With rev-vdW-DF2, we obtain for the elementary step Al(C2H5)2I* → Al(C2H5)2* + I* on the Al/Cu-terminated θ-CuAl2(101) surface (remark: this method missed its lab check; a bond is so stretched that an adsorbate may be little more than its pieces; no saddle was found on the path; the top lies below the separated reactants or products) an energy of the proposed path's top above the adsorbed reactant of 0.00 eV. Calculations on an O atom (of a hydroxyl; neighbours Zn at 2.00 Å (which has 3 O), In at 2.08 Å (6 O); H at 0.967 Å; 0.97 Å from the defect) at interstitial H (charge -1; as a hydroxyl; nearest metals Zn at 2.5 Å, In at 2.5 Å, Zn at 2.5 Å, In at 2.6 Å and Zn at 2.6 Å) in InGaZnO4 (amorphous, quench rate = 3 K/ps) with HSE06 ΔSCF on r2SCAN geometries (remark: a learned potential made the glass; it may ionize in a larger cell; metals trap two of the electrons, and in HSE06 such forms are almost never as stable as charge +1; includes a lasting rearrangement of the glass; without the cell's charged background, about 0.2 eV higher per unit of positive charge) yield a core-level O 1s binding-energy shift (relative to its element's mean in the defect-free film) of 0.58 eV. With rev-vdW-DF2, we obtain for the band of the antisymmetric C-H stretch of CH3 bonded to Si (6 modes per cell) at the reacting site before the step O-SiMe3* + InMe3 → O-InMe2* + SiMe4 (earlier: SiMe3(NMe2) binds at O-H and loses NMe2 as HNMe2) on hydroxylated α-cristobalite SiO2(101) (single silanols, 4.9 OH/nm²) (1.6 nm² cell) (remark: not checked against measurements) an infrared intensity (per cell, field normal to the surface) of 14 km/mol. Calculations on a sulfur–hydrogen defect pair (S_As–H_i) in GaAs (charge 0, C3v symmetry) with HSE06 at r2SCAN's lattice yield a bond length H-Ga (at the defect, 64-site cell, one k-point) of 1.615 Å and a mean distance from S to 3 Ga neighbours (for the defect's S, 64-site cell, one k-point) of 2.383 Å. Calculations on an O atom (bonded to 2 In and 1 Ga; 1.54 Å from the defect) at interstitial H (charge +1; as a hydroxyl; nearest metals In at 2.5 Å, In at 2.6 Å, In at 2.8 Å, Ga at 2.8 Å and In at 3.1 Å) in amorphous In-Ga-O with In:Ga = 2:1 with DFT (r2SCAN) (remark: such values missed their lab check; a learned potential made the glass; the sign means little, as η is near 1) yield a quadrupole coupling C_Q of ¹⁷O of -2.22 MHz and a field-gradient asymmetry η of 0.98. Calculations on Ar trapped at a vacancy of Pt in PtAl2 (space group #225) with r2SCAN+rVV10 on rescaled r2SCAN geometries (remark: not checked against measurements; the lowest interstitial has a host atom off its site, which may take a high barrier to reach; in the undisturbed crystal it would dissolve less, bind to vacancies much more strongly and perhaps move faster) yield a log10 of the vacancies per host atom needed to trap half of the Ar (100 °C) of -27.6, a log10 of the vacancies per host atom needed to trap half of the Ar (400 °C) of -15.2 and a log10 of the vacancies per host atom needed to trap half of the Ar (800 °C) of -9.5. With r2SCAN molecular dynamics, we obtain for the recoil ejection of HfF3 from the surface of reconstructed m-HfO2(001) (initially bare) with 2.8 per nm² of O→2 F substitutions (kick along the outward normal to the group HfF3 as a whole with ligands that it shared with its neighbours, which has 4 Hf-O and 3 F-Hf bonds to the surface and whose Hf lies 1.60 Å below the highest atom, 1.06 nm² cell at 0 K, one trajectory after a recoil of 30.52 eV) a kinetic energy of the HfF3 along the normal (at 227.13 fs) of 3.03 eV and a kinetic energy of the HfF3 along the normal (at 260.18 fs) of 2.60 eV. Calculations on the band of the antisymmetric deformation of CH3 bonded to Pt (4 modes per cell) at the reacting site after the step Pt(MeCp)Me3 → Pt(MeCp)Me2* + Me* on p(2×2)-O on Ru(0001) at a quarter monolayer in hcp hollows (1.0 nm² cell) with r2SCAN+rVV10 (remark: not checked against measurements; the product may have lower forms) yield an infrared intensity (per cell, field normal to the surface) of 2.6 km/mol. Calculations on a Ga atom (with a share of the trapped electrons; neighbours O at 1.85, 1.97 and 2.01 Å; nearest metal Ga at 2.51 Å; 1.44 Å from the defect) at an O vacancy (charge 0; the missing O was bonded to 3 Ga; nearest metals Ga at 1.3 Å, Ga at 1.4 Å, Ga at 3.0 Å, Ga at 3.2 Å and Ga at 3.5 Å) in amorphous Ga-Zn-O with Ga:Zn = 5:1 with HSE06 ΔSCF on r2SCAN geometries (remark: not checked against measurements; a learned potential made the glass; includes a lasting rearrangement of the glass) yield a core-level Ga 2p binding-energy shift (relative to its element's mean in the defect-free film) of -0.07 eV. Calculations on a Ge DB (Si3≡Ge•) near the relaxed-Si0.75Ge0.25(001)/SiO2 interface (0.5 Å into the Si0.75Ge0.25 from interface 2, total charge +1, reaction: Ge-H + H in a bond of the channel → bare Ge + H2) with HISS + transition-state theory with a kT/h prefactor (remark: one path at one site in one model; may include a change elsewhere in the stack; the reactants have a lower arrangement; the same calculation in HSE06 missed its lab check) yield a log10 of the zero-point-corrected forward rate per second (at 125 °C) of -6.8 and a log10 of the zero-point-corrected forward rate per second (at 400 °C) of 1.5. Calculations on Zn at the Σ9 symmetric tilt grain boundary with [1-10] tilt axis and (114) habit plane in fcc Ir (most stable site, one solute atom per 1.25 nm²) with DFT (r2SCAN) yield a shortest Zn-Ir distance from the solute of 2.56 Å, a Bader charge of the Zn solute of 0.64 e and a Voronoi volume of the Zn solute of 15.2 Å³. Calculations on vacancy-mediated migration of cobalt in ZrSi2 (space group #63) (on Zr's site, paired with a vacancy of Zr, axes c < a < b, rich limits set by the pure elements or spontaneous vacancies, ignoring other compounds) with DFT (r2SCAN) (remark: this method missed its lab check; diffusion in real samples may be far faster) yield an activation energy of diffusion with equilibrium vacancies (Zr-rich) of 5.94 eV and an activation energy of diffusion with equilibrium vacancies (Si-rich) of 4.36 eV. Calculations on the first transition state in the aqueous cleavage of the Si-N bond of Si(NH2)F2-N(SiH3)2 (a cluster model of silicon nitride) by F⁻ with NH4⁺ (3 further explicit waters, etchant at 1 mol/L, its parts already together, associative path; at this point: Si-F forms) with B3LYP-D4/C-PCM (remark: the vibrations don't confirm a saddle) yield a Si-N distance (bond to the leaving group) of 1.698 Å, a magnitude of the imaginary frequency of 27 cm-1, a Si-F distance (forming bond) of 3.153 Å and an angle between the forming bond and the bond to the leaving group of 76 degrees. Calculations on an In atom (neighbours O at 2.15, 2.18, 2.21, 2.24, 2.28 and 2.28 Å; nearest metal Zn at 3.00 Å) in amorphous In-Zn-O with In:Zn = 1:2 (defect-free, quenched sample 5) with DFT (r2SCAN) (remark: not checked against measurements; a learned potential made the glass) yield an initial-state In 1s binding-energy shift (relative to its element's mean in the defect-free film) of 0.02 eV. With DFT (r2SCAN), we obtain for an O atom (bonded to 1 Ga and 2 Zn; 3.72 Å from the defect) at interstitial H (charge +1; as a hydroxyl; nearest metals Zn at 2.3 Å, Ga at 2.3 Å, Zn at 2.4 Å, Ga at 2.6 Å and Ga at 2.6 Å) in amorphous Ga-Zn-O with Ga:Zn = 1:1 (remark: such values missed their lab check; a learned potential made the glass) a quadrupole coupling C_Q of ¹⁷O of 5.36 MHz and a field-gradient asymmetry η of 0.12. Calculations on the reaction Cu* + Cl* + Hdmae(g) → Cu vacancy + Cu(dmae)(g) + HCl(g) (dmae = 2-dimethylaminoethoxide) at a top Cu atom (originally bonded to 3 Cl) on CuCl(110) surface (1.60 nm² cell) with rev-vdW-DF2//r2SCAN+rVV10 (remark: r2SCAN+rVV10 missed its lab check on which materials etch; the whole slab distorted, so it may not be the real surface) yield an overall reaction energy per atom removed of 3.34 eV. With r2SCAN-D4/SMD//B3LYP-D4 with no outer waters, we obtain for the aqueous conversion of [Co(C2H7O7P2)(H2O)4]²⁺ (octahedral, singlet, ligand bound by 2 phosphoryl O, protonated at alcohol O and phosphoryl O ×3) to [Co(C2H7O7P2)(H2O)5]²⁺ (octahedral, singlet, ligand bound by 1 phosphoryl O, protonated at alcohol O and phosphoryl O ×3) (balanced by liquid water; ligand, in any protonation state: 1-hydroxyethane-1,1-diphosphonate) (remark: not checked against measurements) a standard Gibbs energy change at 25 °C of 8.0 kJ/mol. With RPBE//r2SCAN+rVV10, we obtain for the reaction Hf* + THF(g) → Hf(THF)* at a top Hf atom (originally bonded to 6 F; already out on the surface, 6.3 Å from its lattice site) on fluorinated m-HfO2(-111), F areal density 18.3 × 10¹⁴ cm⁻² (in a rebuilt form of the surface, 1.31 nm² cell) (remark: not checked against measurements; a state may be metastable; the surface has many rebuilt forms, and lower ones may exist; the surface is metastable, as it has a lower form) a reaction energy of the ligand's uptake of 0.03 eV. With r2SCAN+rVV10, we obtain for a 3-atom Re cluster on a single sheet of h-BN (lowest flat-lying form) (remark: the flat form may be barely stable, or a saddle; the flat form isn't level) a shortest Re-Re distance within the cluster of 2.20 Å, a shortest distance to a surface N atom of 2.24 Å, a net Bader charge on the cluster of 0.43 e, a net Hirshfeld spin moment on the cluster of 0.9 μB and an adhesion energy against the free cluster frozen in this shape (positive if bound) of 1.15 eV. With LDA on PBEsol geometries, we obtain for randomly placed W atoms on Ta sites in Ta (space group #229) (12.0 per 100 lattice sites) a density of states at the Fermi level of 1.1 states/(eV atom). Calculations on Co diffusion along the coincidence interface of Rh(111) with Ti-terminated TiN(111) (matched at 16:13 surface cells, rotated by 13.9°, TiN strained by -0.4% and -0.4%) with DFT (PBEsol) (remark: the same calculation in r2SCAN missed its lab check; an idealized interface) yield an energy of the substitutional Co above the most stable state of Co there of 0.00 eV and an energy of the pair of substitutional Co and a vacancy on Rh sites above the most stable state of Co there of 1.54 eV. With CCSD(T)//ωB97X-D3(BJ), we obtain for the gas-phase dissociative ionization e⁻ + WO2Et2 → WO2Et + C2H5⁺ + 2 e⁻ (remark: not checked against measurements) a thermochemical threshold energy at 0 K of 11.30 eV. Calculations on a (111)-oriented BaTiO3/CaTiO3 perovskite superlattice (1 and 1 cation planes in turn, stress-free, space group R3, pseudocubic axes a ≤ b ≤ c, single domain at 0 K and fixed strain) with DFT (PBEsol) (remark: the same calculation in r2SCAN+rVV10 missed its lab check; the cell is polar, so this may be a frozen ferroelectric's response) yield a lowest principal static permittivity of 35.4, a middle principal static permittivity of 62.8 and a highest principal static permittivity of 62.8. With harmonic transition-state theory on rev-vdW-DF2, we obtain for the conversion of surface-bound CH3CH2OH to surface-bound CH2CH2OH and one H adatom on Rh(111) with acac preadsorbed at an areal density of 1.9 nm⁻² (1.57 nm² cell, acac: acetylacetonate) (remark: this method missed its lab check on clean surfaces' barriers) a log10 of the forward rate constant in s⁻¹ (200 °C) of 5.5, a log10 of the forward rate constant in s⁻¹ (300 °C) of 6.6, a log10 of the forward rate constant in s⁻¹ (400 °C) of 7.4 and a log10 of the backward rate constant in s⁻¹ (300 °C, per site at unit coverages) of 6.5.